Computed values

compound	space group	theory	result
Mn2BaSb2	I4/mmm, tetragonal	r2SCAN meta-GGA	hole mass in the heaviest direction 1.92 mₑ; holes' distance to the next band at their edge 0.36 eV; electrons' least distance to the next band, among the states near their edge 0.03 eV; holes' least distance to the next band, among the states near their edge 0.12 eV
Bi2S2IBr	Pmc21, orthorhombic	r2SCAN meta-GGA	hole mass in the heaviest direction 2.53 mₑ; holes' distance to the next band at their edge 0.04 eV; electrons' least distance to the next band, among the states near their edge 0.00 eV; holes' least distance to the next band, among the states near their edge 0.00 eV; limited density-of-states mass of the electrons in r2SCAN 1.28 mₑ
delafossite silver ferrite	R-3m, rhombohedral	r2SCAN+rVV10	hole mass in the heaviest direction 1.77 mₑ; holes' distance to the next band at their edge 0.39 eV; electrons' least distance to the next band, among the states near their edge 0.11 eV; holes' least distance to the next band, among the states near their edge 0.00 eV
chalcopyrite silver indium telluride	-	r2SCAN+rVV10	hole mass in the heaviest direction 0.52 mₑ; holes' distance to the next band at their edge 0.10 eV; electrons' least distance to the next band, among the states near their edge 1.49 eV; holes' least distance to the next band, among the states near their edge 0.03 eV; distance from the electrons' edge to the other spin's 0.00 eV; distance from the holes' edge to the other spin's 0.00 eV
MoLiSe2	P-1, triclinic	r2SCAN meta-GGA	hole mass in the heaviest direction 27.48 mₑ; holes' distance to the next band at their edge 0.25 eV; electrons' least distance to the next band, among the states near their edge 0.28 eV; holes' least distance to the next band, among the states near their edge 0.14 eV; mean mass of the heavier carrier 3.35 mₑ